Computed values

Task: estimate the r2SCAN+rVV10//rev-vdW-DF2 result for the formation of 2 NH$_2$* from N$_2$H$_4$* on Rh(211) at a precoverage of 9.4 NH nm⁻² (periodic surface cell of 1.07 square nanometres) (remark: not checked against measurements; the slab's lower magnetic state isn't used).
Answer: surface reaction energy ΔE, each adsorbate in its own cell -1.65 eV

Task: estimate the RPBE//rev-vdW-DF2 result for Al(CH$_3$)Cl* → AlCl* + CH$_3$* on Al/Ru-terminated RuAl(110) (remark: this method puts whole depositions too far uphill).
Answer: surface reaction energy ΔE, each adsorbate in its own cell 0.04 eV

Q: What does optB88-vdW//rev-vdW-DF2 give for the reaction Ir(MeCp)(chd)* + H* → Ir(chd)* + MeCpH* on Ir(100) (MeCpH: 1-methylcyclopentadiene, chd: 1,3-cyclohexadiene) (remark: this method puts whole depositions too far uphill; an adsorbate's ring lies on the surface, and has nearly left its metal)?
A: The surface reaction energy ΔE, each adsorbate in its own cell is -0.50 eV.

Q: What does RPBE//rev-vdW-DF2 give for on Ru(10$\bar{1}$1), the step Ru(cyclo-CCHCHCHCH)(C$_2$H$_5$)(CO)$_2$(a) → Ru(C$_2$H$_5$)(CO)$_2$(a) + cyclo-CCHCHCHCH(a) (remark: this method puts whole depositions too far uphill; a ligand is bound by another atom than usual; an adsorbate's ring lies on the surface, and has nearly left its metal)?
A: The surface reaction energy ΔE, each adsorbate in its own cell is 0.00 eV.

Q: What does r2SCAN+rVV10 give for the etch step (*Ge)(*GeF)(*Si)SiF → the surface without it + SiF2(g) (SiF2 leaving, with its neighbour's F; once the site has reacted with 1 F2) on adsorbate-free Si$_{0.5}$Ge$_{0.5}$(100)-p(2×2) (buckled dimers) (lateral cell size: 1.22 nm²) (remark: this method missed its lab check on desorption; for the first to leave a perfect terrace; one random arrangement of the alloy)?
A: The reaction energy (products separated) is 3.33 eV and the desorption energy of the gas-phase product is 0.68 eV.